Simulation summary

Cu (100), bare, reaction aniline → C6H6N* + H* (by C-H scission), 1.01 nm² cell
functional: optB88-vdW//r²SCAN+rVV10
remark: not checked against measurements
final-state energy with products adsorbed, relative to reactants at infinite separation: -0.28 eV

isolated neutral Ti–Ir atom pair, lowest electronic state found, relative to the separate atoms
functional: scalar-relativistic Hartree-Fock
remark: not checked against measurements
two-body interaction energy at 0.7 Å separation: 685.5 eV
two-body interaction energy at 0.8 Å separation: 391.8 eV
two-body interaction energy at 0.9 Å separation: 230.0 eV

Ir(111), with a quarter layer of O in fcc hollows (2×2), reaction Pt(MeCp)Me3 → C9H15Pt* + H* (dissociative adsorption), 1.02 nm² cell
functional: rev-vdW-DF2//r²SCAN+rVV10
remark: not checked against measurements
adsorption energy of the reactant before it reacts (negative values mean binding): -1.20 eV
reaction energy ΔE, separated reactants → product: -0.59 eV
reaction energy for the lowest-energy site found, from separated reactants to product: -1.02 eV

gas-phase abstraction Ru(cymene)(tmm) + OH → Ru(cyclo[C(CH(CH2)(CH3))CHCHC(CH3)CHCH])(tmm) + H2O, cymene: p-cymene, tmm: trimethylenemethane
functional: transition-state theory with Eckart tunneling on PBE0-D3(BJ)//ωB97X-D3(BJ)
remark: not checked against measurements
log10 k at 100 °C (high-pressure limit, k in cm³ molecule⁻¹ s⁻¹): -12.0
log10 k at 200 °C (high-pressure limit, k in cm³ molecule⁻¹ s⁻¹): -12.3
log10 k at 300 °C (high-pressure limit, k in cm³ molecule⁻¹ s⁻¹): -12.5
log10 k at 400 °C (high-pressure limit, k in cm³ molecule⁻¹ s⁻¹): -12.6

amorphous SiO₂ surface with 4.1 OH nm⁻², etch step (*O)3Si(OH) + HF(g) + HF(g) → (*O)2SiF(OH) + *OH + HF(g) (HF breaking the Si-O back bond, with a second HF as the proton's relay), at a site where one Si atom starts bonded to O at 1.59, O at 1.61, O at 1.64, O at 1.65 Å, 1.45 nm² cell
functional: HSE06-D3(BJ)//r²SCAN+rVV10
remark: not checked against measurements; a better way to the gas may need less; one patch of a glass that a learned potential made; one site of one small amorphous model; the surface is metastable, as it has a lower form
desorption energy (E_des) of the gas-phase product: 0.31 eV

a-Al₂O₃ with a surface OH coverage of 7.2 per nm², (dimethylamino)trimethylsilane adsorbed, 1.11 nm² cell, gas at 10 Pa
functional: transition-state theory on optB88-vdW//r²SCAN+rVV10
remark: not checked against measurements; one patch of a glass that a learned potential made; the slab has a lower form
log10 θ_eq of the intact molecule at 250 °C, neglecting reactions: -5.0

B and Lu co-doped wurtzite AlN (8.33% and 8.33% of cation sites, respectively), stress-free, one quasi-random Al40B4Lu4N48 cell, single domain
functional: DFT (LDA)
remark: the same calculation in r2SCAN+rVV10 missed its lab check
piezoelectric charge constant d33: 7.7 pm/V
piezoelectric charge constant d31: -3.2 pm/V
piezoelectric charge constant d15: -3.4 pm/V
film piezoelectric modulus d33,f under substrate clamping, along c: 5.26 pm/V

CoCl₂ (101̄4) surface, reaction Co(acac)* + Cl* + Hacac(g) → Co(acac)2* + HCl(g) at a top Co atom (originally bonded to 5 Cl), 1.49 nm² cell
functional: HSE06-D3(BJ)//r²SCAN+rVV10
remark: not checked against measurements
energy change on ligand uptake: 0.35 eV

gas-phase ion-pair formation e⁻ + ZrCl4(OMe2) → ZrCl3(OMe2)⁺ + Cl⁻ + e⁻
functional: r²SCAN-D4//ωB97X-D3(BJ)
remark: not checked against measurements
minimum energy thermochemically required for the reaction at 0 K: 7.10 eV

gas-phase reaction SiH3(OiPr) → SiH2(OiPr) + H
functional: a collision-limit estimate on ωB97M-V//PBE0-D3(BJ)
remark: not checked against measurements
log10 of the upper limit to the high-pressure-limit rate constant (s⁻¹) at 200 °C: -26.1
log10 of the upper limit to the high-pressure-limit rate constant (s⁻¹) at 300 °C: -18.6
log10 of the upper limit to the high-pressure-limit rate constant (s⁻¹) at 400 °C: -13.3

bilayer PtSe₂ in antiparallel alignment as it slides from the AbC AcB to the AbC BaC configuration, sites lettered from the bottom, anions in capitals
functional: optB86b-vdW
remark: not checked against measurements; sensitive to the choice of valence shells
binding energy between the layers: 24.67 meV Å⁻²
energy barrier for interlayer sliding: 30.19 meV per unit cell
sliding barrier per area ΔE/A: 2.533 meV Å⁻²
τ_max for interlayer sliding: 602 MPa

a-InGaZnO₄ at a low density of 5.24 g/cm³, O atom (bonded to 2 In and 1 Zn; 3.50 Å from the defect) at an O vacancy holding one H (charge +1; as H on metal; the missing O was bonded to 1 In, 1 Ga and 1 Zn; nearest metals Ga at 1.5 Å, Zn at 2.4 Å, In at 3.3 Å, Zn at 3.4 Å and Zn at 3.4 Å)
functional: DFT-r2SCAN
remark: such values missed their lab check; a learned potential made the glass
nuclear quadrupole coupling constant C_Q of ¹⁷O: 4.41 MHz
electric-field-gradient (EFG) asymmetry η: 0.41

polar dissociation of an isolated FSO₃H molecule to SO₂(OH)⁺ and F⁻ by electron impact, parent molecule: fluorosulfonic acid
functional: B2GP-PLYP-D3(BJ)//ωB97X-D3(BJ)
remark: not checked against measurements
minimum energy thermochemically required for the reaction at 0 K: 10.61 eV

fluorine incorporated in place of oxygen in an amorphous oxide of In, Ga and Zn in the atomic ratio 1:2:1, at an O site originally bonded to Ga at 1.85 Å, Zn at 1.94 Å, In at 2.27 Å
functional: DD-PBE0
remark: a learned potential made the glass; not checked against measurements; one site in one model
reaction energy E_r for occupying the vacant O site from ½F₂ (charge state going from 0 to +1, electron chemical potential at the CBM, negative if downhill): -3.98 eV
reaction energy E_r for occupying the vacant O site from ½F₂ (charge state going from +2 to +1, electron chemical potential at the CBM, negative if downhill): -6.00 eV

amorphous phase of In-Ga-Zn-O with 2:1:1 cation stoichiometry, Zn atom (bonded to 4 O at 1.98 to 2.08 Å), defect-free, quenched sample 5
functional: DFT-r2SCAN
remark: such values missed their lab check; a learned potential made the glass
zinc-67 quadrupolar coupling C_Q: 12.7 MHz
electric-field-gradient (EFG) asymmetry η: 0.48

hydrogenated amorphous silicon carbide (a-SiC:H, 42 at.% H, Si₄₀C₄₄H₆₀ cell), reaction Si-CH3 + H2O → Si-OH + CH4 of one molecule with one Si-CH3 bond, at one 1.88 Å bond picked as typical, with the attacked Si bonded to 1 H and 3 C, and the leaving C to 3 H and 1 Si at angles of 109°, 111° and 115° to the bond
functional: r²SCAN on r²SCAN+rVV10 geometries
remark: barely checked against measurements; the glass is a bond-switching model; probably about 0.2 eV too low, to judge by coupled cluster on molecules
relative TS energy ΔE_TS (w.r.t. the gas-phase reactant and guest-free glass): 2.55 eV
activation energy E_a from the lowest-energy pre-reaction state at the bond: 2.34 eV

amorphous phase of In-Ga-Zn-O with 5:1:6 cation stoichiometry, O vacancy (charge +1; the missing O was bonded to 1 In, 1 Ga and 1 Zn; nearest metals Ga at 1.8 Å, Zn at 2.1 Å, In at 2.4 Å, Zn at 3.3 Å and Zn at 3.8 Å)
functional: LAK on r²SCAN geometries
remark: not checked against measurements; a learned potential made the glass; it may ionize in a larger cell; this form is never the stable one in HSE06
standard deviation of the full EPR spectrum due to In, Ga and H hyperfine splittings: 97.3 mT
standard deviation σ of the entire In, Ga and H hyperfine pattern in ESR after removing the nucleus with the largest contribution: 7.4 mT
spin PR (fraction of the ~160-atom supercell): 0.038

aqueous cleavage of the Si-O bond of SiH3-OSiH3 (a cluster model of hydrogen silsesquioxane) by water (helped by H3PO4), 3 further explicit waters, etchant at 1 mol/L, direct path with no adduct
functional: LC-ωPBE-D3(BJ)/SMD//B3LYP-D4
remark: this method missed its lab check
ΔG(separated reactants → reactant complex) at 25 °C: 28.1 kJ mol⁻¹
Gibbs free energy of the transition state (Si–O formation, Si–O cleavage and 3 H transfers) relative to the separated reactants at 25 °C: 71.3 kJ mol⁻¹
product-complex free energy at 25 °C, referenced to the free reactants: 33.6 kJ mol⁻¹

amorphous TiO2 with 4.1 OH per nm², reaction [C4H9S]* + MoCl5 → Cl* + [C4H9S]MoCl4 at a full inhibitor layer of butanethiol (bound by BuSH + OH* → C4H9S* + H2O; 2.7 per nm²), less one molecule per cell,, 1.46 nm² cell, gas at 10 Pa
functional: transition-state theory on HSE06-D3(BJ)//r²SCAN+rVV10
remark: not checked against measurements; from a constrained structure, not a true saddle; in the adsorbed product the ligand only bridges to the surface; one patch of a glass that a learned potential made; the products lie above the transition state; the separated products may be too high; with estimated vibrations
log10 of the net rate per site in s⁻¹ at 250 °C, ignoring competing reactions: 4.1
log10 of the net rate per site in s⁻¹ at 400 °C, ignoring competing reactions: 4.1
log10 of the net rate per site in s⁻¹ at 550 °C, ignoring competing reactions: 4.0

aminated m-HfO₂(001) with 3.8 bridging NH₂/nm² and 3.8 bridging OH/nm², aniline adsorbed, 1.06 nm² cell
functional: optB88-vdW//r²SCAN+rVV10
remark: not checked against measurements; the slab has a lower form
molecular E_ads, negative for exothermic adsorption: -0.99 eV

the gas-phase reaction Sn(OEt)4 → Sn(OH)(OEt)3 + C2H4
functional: PBE0-D3(BJ)
size of the imaginary frequency along the reaction coordinate at the transition state: 1887 cm^-1
internuclear distance of the partially broken C-H bond in the activated complex: 1.389 Å
internuclear distance of the partially broken O-C bond in the activated complex: 1.893 Å
R_TS(O-H) for bond formation: 1.262 Å

aqueous cleavage of the B-N bond of B(OH)2-NHBH2 (a cluster model of boron nitride) by OH⁻, 3 further explicit waters, etchant at 1 mol/L, associative path
functional: ωB97M-V/C-PCM//B3LYP-D4
remark: this method missed its lab check; the change with temperature is unreliable
log10 of the pseudo-first-order Eyring rate constant per bond in s⁻¹ at 80 °C and 1 mol/L etchant: -0.6

CH₃NC(CH₃)NCH₂(ads) on Co(0001)
functional: detailed balance with unit sticking on RPBE//rev-vdW-DF2
remark: the same calculation in rev-vdW-DF2 missed its lab check on binding energies
log10 of the rate constant for desorption in s⁻¹ at 200 °C: 9.9
log10 of the rate constant for desorption in s⁻¹ at 300 °C: 11.4
log10 of the rate constant for desorption in s⁻¹ at 400 °C: 12.4

TiSi₂ (Fddd, no. 70), Ag dissolved, rich limits set by the pure elements or spontaneous vacancies, ignoring other compounds
functional: RPBE on r²SCAN geometries
remark: not checked against measurements
activation energy for interstitial diffusion at equilibrium under Ti-rich conditions, referenced to the most stable site: 3.15 eV
activation energy for interstitial diffusion at equilibrium under Si-rich conditions, referenced to the most stable site: 2.77 eV

SiHMe3 adsorbed on AlN(0001), with NH2 on three in four of the top Al atoms and NH3 on the rest, coverage 1.00 per nm², intact
functional: r²SCAN+rVV10
remark: the slab has an unscreened polarization field
net atoms-in-molecules (Bader) charge on the adsorbate: 0.00 e
vacuum level shift upon adsorption: 0.04 eV

gaseous trifluoroacetylacetone (enol) (Htfac), C atom (bonded to 3 F and C), isolated molecule
functional: r²SCAN ΔSCF on r²SCAN+rVV10 geometries
C 1s core-electron binding energy (CEBE) relative to vacuum after calibration to a single measured line: 298.22 eV
C 1s core-level shift with respect to C bound to 4 H atoms in gaseous CH₄: 7.38 eV
C 1s initial-state shift vs. C bound to 4 H in CH₄(g): 7.68 eV
final-state contribution to the C 1s core-level shift relative to C bonded to 4 H in gas-phase CH₄: -0.30 eV

amorphous In-Ga-Zn oxide (In:Ga:Zn = 1:1:4), Zn atom (bonded to 4 O and 1 H; to 5 O without the defect; 1.95 Å from the defect) at an O vacancy holding one H (charge +1; as H on metal; the missing O was bonded to 1 In, 1 Ga and 1 Zn; nearest metals In at 1.8 Å, Zn at 2.5 Å, Ga at 2.6 Å, In at 3.2 Å and Zn at 3.4 Å)
functional: HSE06 on r²SCAN geometries
remark: such values missed their lab check; a learned potential made the glass
zinc-67 quadrupolar coupling C_Q: -15.4 MHz

monoclinic ZrO2 (P21/c), Ge on Zr's site, charge -1, spin 1/2, about C1 symmetry, nucleus: O with 1 Ge at 1.84 Å and 2 Zr at 2.10 to 2.17 Å, 1.84 Å from the atom with the most spin
functional: DD-PBE0 on HSE06 geometries
remark: this charge is never the stable one
¹⁷O hyperfine coupling (A_xx + A_yy + A_zz)/3: -62.2 MHz
anisotropic ¹⁷O hyperfine coupling constant b (A∥ = a + 2b): -13.1 MHz
eQV_zz/h at the ¹⁷O nucleus: -4.63 MHz
net unpaired spin inside the atomic Voronoi polyhedron: 0.080 electrons

initially unpassivated molybdenum (110) surface with sulfur adsorbed to an areal density of 7.2 atoms/nm², 0.84 nm² cell
functional: r²SCAN+rVV10
remark: this method missed its lab check on level shifts
surface work function: 5.17 eV
Δφ vs. the unmodified surface: 0.51 eV

Si(001)-2×1 with H background coverage around the reaction site and one Ga atom just beneath that site, reaction Si2H6(g) → SiH3* + SiH3* (dissociative adsorption) at the two atoms of one dimer (bare Si and bare Si), 2.36 nm² cell
functional: transition-state theory on rev-vdW-DF2//r²SCAN+rVV10
remark: r2SCAN+rVV10 missed its lab check on barriers
log10 of the reaction rate per free site in s⁻¹ from the gas at 1 Torr and 400 °C: 1.4
log10 of the reaction rate per free site in s⁻¹ from the gas at 1 Torr and 600 °C: 1.6
log10 of the reaction rate per free site in s⁻¹ from the gas at 1 Torr and 800 °C: 1.8
log10 of the reaction rate per free site in s⁻¹ from the gas at 1 Torr and 1000 °C: 1.9
log10 of the rate constant in s⁻¹ from the adsorbed state at 400 °C: 9.3
log10 of the rate constant in s⁻¹ from the adsorbed state at 600 °C: 10.0

otherwise clean Si(001)-2×1 with rebonded SB steps, reaction H* + H* → H2(g) (recombinative desorption) at two neighbouring rebonded atoms at a step's foot (Si-H and Si-H), 4.73 nm² cell
functional: RPBE//r²SCAN+rVV10
remark: not checked against measurements; a structure isn't fully relaxed; its electronic state is in doubt; other bonds change too; the steps were kept buckled, though a level form with spins is lower in some methods
ΔE_rxn (separated products): 1.86 eV

Pca2_1 Hf₀.₅Zr₀.₅O₂:Al with 6.25% Al on the cation sublattice and 1.56% compensating plus 1.56% uncompensated V_O on the O sublattice, stress-free, one quasi-random Hf15Zr15Al2O62 cell, uniform polarization reversal with the polar and spacer layers swapping roles
functional: DFT (LDA)
remark: not checked against measurements
ferroelectric switching energy barrier: 50.0 meV per formula unit
reaction energy of polarization switching, E_final − E_initial, without dopant rearrangement: 39.5 meV per formula unit
spontaneous polarisation along c, taken as half the switched charge: 51.9 μC cm⁻²